clean ruthenium (0001) surface, reaction [C6H15O3Si]* + Ru(PhEt)(Et-chd) → [C6H15O3Si]Ru(PhEt)* + Et-chd (Ru(PhEt)(Et-chd) = (1-ethyl-1,4-cyclohexadiene)(ethylbenzene)ruthenium) at a full inhibitor layer of trimethoxy(propyl)silane (bound by Si(nPr)(OMe)3 → SiC6H15O3* + ½ H2; 1.9 per nm²), less one molecule per cell,, simulation cell cross-section 1.57 nm² / r2SCAN+rVV10 (remark: not checked against measurements) / reaction energy between isolated reactants and isolated products 2.26 eV
bare monoclinic HfO2(001), Cl atom (bonded to Hf of the surface; accepting an H bond from O) of reacted HCl (split into Cl (on Hf) and H (on O)), coverage 0.95 per nm² / r2SCAN+rVV10 (remark: the surface is metastable, as it has a lower form; other products may be lower) / chlorine–hafnium bond distance to the surface 2.41 angstrom / d(H···A) of the H-bond accepted from O 2.40 angstrom / height z (z = 0 at the top heavy atom of the adsorbate-free surface) 0.9 angstrom
amorphous MoO3 slab with a surface OH density of 4.1 per nm², modeling the native oxide on molybdenum, reaction Mo(NMe2)4 → Mo(NMe2)3* + NMe2* (with one of the surface's O pulled off it and onto the Mo; Mo(NMe2)4 = tetrakis(dimethylamido)molybdenum), 1.46 nm² supercell, gas pressure 10 Pa / transition-state theory on optB88-vdW//r2SCAN+rVV10 (remark: r2SCAN+rVV10 missed its lab check on sticking probabilities; from a constrained structure, not a true saddle; its electronic state is in doubt; one patch of a glass that a learned potential made; with estimated vibrations) / log10 of the surface reaction rate constant relative to the adsorbed state, k in s⁻¹, T = 250 °C -6.4
amorphous InGaZnO4 of low density (5.24 g/cm³), Zn atom (bonded to 4 O; 3.81 Å from the defect) at an O vacancy (charge 0; the missing O was bonded to 1 In, 1 Ga and 1 Zn; nearest metals In at 1.4 Å, Ga at 1.4 Å, Zn at 2.6 Å, Zn at 3.4 Å and Zn at 3.5 Å) / DFT-r2SCAN (remark: such values missed their lab check; a learned potential made the glass) / ⁶⁷Zn quadrupolar coupling constant C_Q -24.6 MHz / quadrupolar asymmetry 0.76
methylated amorphous SiO2 with 2.8 × 10¹⁴ Si-CH3/cm² and 1.4 × 10¹⁴ OH/cm² (SiOCH model), reaction O-H* + HfCp2Me2 → O-Hf(C5H5)Me2* + CpH (HfCp2Me2 = bis(cyclopentadienyl)dimethylhafnium), 1.45 nm² supercell, gas pressure 10 Pa / transition-state theory on r2SCAN+rVV10 (remark: this method missed its lab check on sticking probabilities; one patch of a glass that a learned potential made; the slab may have a lower form; with estimated vibrations) / base-10 logarithm of the per-site net rate in s⁻¹ at 150 °C, assuming no competing reactions -8.2 / base-10 logarithm of the per-site net rate in s⁻¹ at 250 °C, assuming no competing reactions -7.2 / base-10 logarithm of the per-site net rate in s⁻¹ at 350 °C, assuming no competing reactions -6.5 / base-10 logarithm of the per-site net rate in s⁻¹ at 450 °C, assuming no competing reactions -6.0
asymmetric 21.8° grain boundary (1 -5 3)/(1 -17 5) (Σ21) in bcc W / DFT-PBEsol (remark: not checked against measurements) / grain-boundary energy γ_GB 2.65 J m⁻²
amorphous ternary oxide containing gallium and zinc in a mole ratio of 2 to 1, Ga atom (neighbours O at 1.78, 1.83, 1.88 and 1.90 Å; nearest metal Ga at 2.97 Å; 4.34 Å from the defect) at an O vacancy (charge +1; the missing O was bonded to 3 Ga; nearest metals Ga at 1.8 Å, Ga at 1.8 Å, Ga at 2.6 Å, Ga at 3.5 Å and Ga at 3.5 Å) / DFT-r2SCAN (remark: a learned potential made the glass; this form is never the stable one in HSE06) / s-like net spin within the atom's PAW radius 0.003 electrons / p-electron spin moment of the atom within its PAW sphere 0.003 electrons / d-projected spin population within the atomic PAW sphere 0.001 electrons
adsorbed CHC on the aluminum-terminated (001) surface of θ-phase CuAl2 precovered by 13.7 oxygen atoms per square nanometer, cell cross-section 1.46 nm^2 / rev-vdW-DF2 (remark: the surface itself rearranges; the layer rearranges into a lower form than its reference; the layer has a lower arrangement that the search missed; may include a further rebuilding of the surface) / shortest adsorbate-to-substrate C–Al bond distance 2.02 angstrom / internal C-C bond length of the adsorbate 1.23 angstrom / d(C–H) in the adsorbate 1.08 angstrom
MoO2Cl2 adsorbed on Mo(110) with an Si precoverage of 10.7 nm⁻², cell cross-section 1.12 nm^2 / rev-vdW-DF2 (remark: an adsorbed state may be short-lived) / q_Bader(ads) -1.40 e / adsorption-induced work function change 0.30 eV / ω_max of the adsorbate (harmonic) 991 cm⁻¹
diamond (C), F substitutional / DD-RSH-CAM / 0–0 transition energy for hole capture starting from charge state -1 3.65 eV / lattice reorganization energy λ (h⁺ capture, initial q = -1) 0.07 eV / free-to-bound emission peak (radiative hole capture, initial q = -1) 3.59 eV / photoluminescence linewidth at 300 K for recombination of a valence-band hole with the defect in charge state -1 0.14 eV
NH3 on GaN(0001) with 0.75 Cl per top Ga atom, molecular adsorption, coverage 0.95 nm⁻² / r2SCAN+rVV10 (remark: distant slab atoms move, so it may depend on the cell's size; the slab has an unscreened polarization field; at best metastable, as a reacted form is lower in r2SCAN+rVV10) / shortest N(adsorbate)-Ga(surface) bond length 1.98 angstrom / d_min(H···Cl) for N-H···Cl hydrogen bonds donated by the adsorbate 2.22 angstrom / largest N-H bond length change upon adsorption 0.008 angstrom
diamond cubic Si, Fe substitutional, charge +1, spin 3/2, about Cs symmetry, nucleus: Si with 4 Si at 2.35 to 2.38 Å, 3.92 Å from the atom with the most spin / r2SCAN on HSE06 geometries (remark: not fully relaxed; another electronic state than HSE06's; may be spin-contaminated; sensitive to the k-mesh) / ∫(ρ↑ − ρ↓) dV over the atom's Voronoi cell 0.015 electrons
monoclinic Ga2O3, Ca substitutional on Ga, octahedral Ga site, -1 charge state / DFT-PBEsol / distance from Ca to each of its 5th through 6th closest O neighbors 2.30 angstrom / Ca–O stretching force constant for the 5th to 6th nearest O atoms 3.3 eV/Å²
CH2CCHCH* on Rh(111) / rev-vdW-DF2 (remark: this method missed its lab check) / formation energy ΔE_f with respect to gaseous CH4 and H2 3.36 eV
SiGe (F-43m) with Ga on 6.25% of the Si sites (1.5×10²¹ cm⁻³), ordered alloy, periodic array of neutral dopants, at the undoped r2SCAN lattice, no spin-orbit coupling / DFT-r2SCAN (remark: not checked against measurements) / number of free holes contributed by each dopant atom 1
clean (110)-oriented NiAl surface, C atom (bonded to 3 H and C; one of 2 alike) of intact adsorbed AlMe2(OiPr), 1.08 nm⁻² coverage / RPBE ΔSCF on r2SCAN+rVV10 geometries (remark: not checked against measurements) / core-level C 1s binding-energy shift (relative to C bonded to 3 H and C in gaseous AlMe2(OiPr), after adding the adsorbate-free surface's work function) -1.03 eV
third transition state in the aqueous cleavage of the Si-N bond of Si(NHSiH3)2(OH)-NHSiH3 (a cluster model of silicon nitride) by water (helped by ethylenediamine), 3 further explicit waters, etchant at 1 mol/L, associative path; at this point: H transfer / B3LYP-D4/C-PCM / d(Si–N) for the bond to the leaving group 1.839 angstrom / imaginary-mode frequency ν_i (magnitude) 886 cm⁻¹
the aqueous conversion of [YF2(OH)(H2O)4] (capped octahedral, singlet) to [YF2(OH)(H2O)3] (octahedral, singlet), balanced by liquid water / r2SCAN-D4/SMD//B3LYP-D4 with no outer waters (remark: not checked against measurements) / ΔG°(25 °C) -7.9 kJ mol⁻¹
amorphous In-Ga-Zn oxide (In:Ga:Zn = 5:1:3), In atom (bonded to 7 O; to 6 O without the defect; 2.54 Å from the defect) at interstitial H (charge -1; as H on metal; nearest metals In at 1.9 Å, In at 1.9 Å, In at 2.5 Å, In at 2.8 Å and Zn at 3.3 Å) / DFT-r2SCAN (remark: such values missed their lab check, which had only other elements; a learned potential made the glass; usually not the lowest form at this charge; the sign means little, as η is near 1) / QCC C_Q for In-115 276 MHz / quadrupolar asymmetry 0.96
LiNi2Sn (Fm-3m) / LAK (remark: not checked against measurements; the lattice has imaginary phonons at 295 K in one or more functionals) / total Fermi surface area, summed over both spins 41.4 Å⁻² / Fermi velocity averaged over the Fermi surface 6.05 ×10⁵ m/s / N(E_F) 0.601 states/(eV atom)
the gas-phase ion-pair formation e⁻ + RhOI2 → RhI2⁺ (rearranged) + O⁻ + e⁻ / ωB97M-V//ωB97X-D3(BJ) (remark: not checked against measurements; unsure, as CCSD(T) disagrees) / thermodynamic threshold (T = 0 K) 10.43 eV
gas-phase reaction Zn(C2H5)(acac) → Zn(C2H5)(CH3) + CH3C(O)CHCO, acac: acetylacetonate / CCSD(T)//PBE0-D3(BJ) (remark: the same calculation in ωB97M-V missed its lab check on main-group barriers; a bond opens before this saddle, over an unknown barrier) / activation enthalpy at 298 K (one step) 242.5 kJ mol⁻¹
the gas-phase reaction VEt4 + NH3 → VEt3(NH2) + C2H6 / PBE0-D3(BJ) (remark: not checked against measurements) / ΔH_rxn at 298 K -108.2 kJ mol⁻¹ / reaction entropy at 298 K and 1 bar 10 J/(mol K)
CH3CH(CH2)NC(CH2)N on Ni/Si-terminated NiSi(111) / optB88-vdW//rev-vdW-DF2 (remark: the same calculation in rev-vdW-DF2 missed its lab check) / formation energy taking CH4(g), NH3(g) and H2(g) as reference states 3.44 eV
the aqueous cleavage of the Si-O bond of Si(OH)3-OSi(OH)3 (a cluster model of SiO2) by acid hydrolysis with H3O⁺, 4 further explicit waters, etchant at 1 mol/L, associative path / r2SCAN-D4/SMD//B3LYP-D4 (remark: this method missed its lab check; probably too high, as the hydronium must stay beside the bond) / ΔG_RC relative to isolated reactants (T = 25 °C) 3.6 kJ mol⁻¹ / ΔG_TS1 relative to the sum of the isolated reactants (Si–O bond making, T = 25 °C) 61.6 kJ mol⁻¹ / relative free energy ΔG of the adduct IM1 at 25 °C (separated reactants taken as zero) 53.9 kJ mol⁻¹ / relative Gibbs energy of the adduct INT2 (25 °C, separated reactants as zero) 69.0 kJ mol⁻¹ / free energy of adduct intermediate IM3 with respect to the isolated reactants at 25 °C 75.2 kJ mol⁻¹ / relative Gibbs energy of TS4 (Si-O bond breaking, 25 °C, separated reactants set to zero) 76.9 kJ mol⁻¹
electron-induced dipolar dissociation of gaseous HfF2(NH3) into F⁻ and HfF(NH3)⁺ / CCSD(T)//ωB97X-D3(BJ) (remark: not checked against measurements; the spin-orbit correction may lower a closed shell slightly too much) / thermodynamic threshold (T = 0 K) 9.43 eV
corundum (Al2O3), H interstitial paired with the H interstitial, charge -1, spin 1/2, about C1 symmetry, nucleus: O with 4 Al at 1.86 to 1.98 Å and 1 H at 2.04 Å, 2.04 Å from the atom with the most spin / DFT-HSE06 (remark: this charge is never the stable one) / atomic p spin population ρ_p (PAW sphere) 0.041 electrons
gaseous N2H, name: diazenyl radical / ωB97M-V//ωB97X-D3(BJ) (remark: not checked against measurements; the neutral has a lower form) / ionisation energy (vertical) 9.37 eV / adiabatic electron affinity (AEA) with the anion as a loose complex of fragments 1.10 eV
the gas-phase dissociative ionization e⁻ + BF3(PMe3) → BF2(PMe3)⁺ + F + 2 e⁻ / ωB97M-V//ωB97X-D3(BJ) (remark: not checked against measurements) / thermodynamic threshold (T = 0 K) 11.76 eV
ZnSe (F-43m), (111) intrinsic stacking fault, ε_⊥ = +3% (tension positive), energies as enthalpies at the resulting constant normal stress, period 47 Å / HSE06 on r2SCAN geometries (remark: not checked against measurements; a shift away from the gap comes only from the repetition) / theoretical bandgap narrowing -0.001 eV / valence band maximum relative to that of the perfect crystal 0.005 eV / conduction band offset relative to the perfect crystal (positive upward) 0.006 eV
the gas-phase dissociative ionization e⁻ + SbH2(SiH3) → SbH2⁺ + SiH3 + 2 e⁻ / B2GP-PLYP-D3(BJ)//ωB97X-D3(BJ) (remark: not checked against measurements) / thermodynamic threshold (T = 0 K) 11.05 eV
amorphous Si3N4 with 4.3×10¹⁴ cm⁻² NH2 and 4.3×10¹⁴ cm⁻² NH, reaction N-H* + MoCl5 → N-MoCl4* + HCl at a full inhibitor layer of 1,2-ethanedithiol (bound by ethanedithiol + NH2* → C2H5S2* + NH3; 3.4 per nm²), less one molecule per cell,, 1.16 nm² supercell, gas pressure 10 Pa / transition-state theory on r2SCAN+rVV10 (remark: not checked against measurements; an unconfirmed saddle; its edge-sharing tetrahedra may be unusually reactive; one patch of a glass that a learned potential made; the reference layer relaxed to a lower form; the separated products may be too high; the slab has a lower form; with estimated vibrations) / base-10 logarithm of the per-site net rate in s⁻¹ at 250 °C, assuming no competing reactions -2.4 / base-10 logarithm of the per-site net rate in s⁻¹ at 400 °C, assuming no competing reactions -2.3 / base-10 logarithm of the per-site net rate in s⁻¹ at 550 °C, assuming no competing reactions -2.2